First-principles data

Formula & Case & Functional & Remark & Result \\
\hline
4H-carborundum & Sc(Si) center, 1×10²⁰ cm⁻³ defects of charge -1 on quasi-cubic Si sites of the 4H lattice, ignoring scattering by free carriers & HSE06 (partly with r²SCAN force constants) + T-matrix and Boltzmann transport & the same calculation in r2SCAN missed its lab check on dopants that give free carriers; the defect's scattering is probably a little low; from a small supercell, whose images affect the defect strongly & mean phonon relaxation rate due to defect scattering at 2 THz 0.31 ns⁻¹; mean phonon relaxation rate due to defect scattering at 3 THz 2.1 ns⁻¹; mean phonon relaxation rate due to defect scattering at 4 THz 13 ns⁻¹; mean phonon relaxation rate due to defect scattering at 6 THz 300 ns⁻¹; mean phonon relaxation rate due to defect scattering at 8 THz 100 ns⁻¹; mean phonon relaxation rate due to defect scattering at 12 THz 62 ns⁻¹ \\
diamond (carbon) & Pt(C) center, q = +2, defect density 1×10²⁰ cm⁻³, without phonon-carrier scattering & PBEsol (partly with r²SCAN force constants) + T-matrix and Boltzmann transport & the same calculation in r2SCAN missed its lab check on dopants that give free carriers; from a small supercell, whose images affect the defect strongly & mean phonon relaxation rate due to defect scattering at 4 THz 270 ns⁻¹; mean phonon relaxation rate due to defect scattering at 6 THz 110 ns⁻¹; mean phonon relaxation rate due to defect scattering at 8 THz 42 ns⁻¹; mean phonon relaxation rate due to defect scattering at 12 THz 41 ns⁻¹; mean phonon relaxation rate due to defect scattering at 16 THz 100 ns⁻¹; mean phonon relaxation rate due to defect scattering at 24 THz 110 ns⁻¹ \\
ZnO (zinc monoxide) & vacancy on the O sublattice, q = +2, defect density 1×10²⁰ cm⁻³, without phonon-carrier scattering & r²SCAN + T-matrix and Boltzmann transport & this method missed its lab check on dopants that give free carriers; the defect's scattering is probably a little low; a lower structure may have been missed; this charge state may not be the stable one & mean phonon relaxation rate due to defect scattering at 1.5 THz 9.8 ns⁻¹; mean phonon relaxation rate due to defect scattering at 2 THz 59 ns⁻¹; mean phonon relaxation rate due to defect scattering at 3 THz 92 ns⁻¹; mean phonon relaxation rate due to defect scattering at 4 THz 70 ns⁻¹ \\
AlN (aluminium nitride) & vanadium-on-Al substitution, neutral defect with 2 unpaired electrons, concentration 1 × 10²⁰ cm⁻³ & PBEsol (partly with r²SCAN force constants) + T-matrix and Boltzmann transport & the same calculation in r2SCAN missed its lab check; leaves out scattering by the defect's spin or reorientation & mean phonon relaxation rate due to defect scattering at 2 THz 0.55 ns⁻¹; mean phonon relaxation rate due to defect scattering at 3 THz 6.0 ns⁻¹; mean phonon relaxation rate due to defect scattering at 4 THz 120 ns⁻¹; mean phonon relaxation rate due to defect scattering at 6 THz 130 ns⁻¹; mean phonon relaxation rate due to defect scattering at 8 THz 71 ns⁻¹; mean phonon relaxation rate due to defect scattering at 12 THz 48 ns⁻¹ \\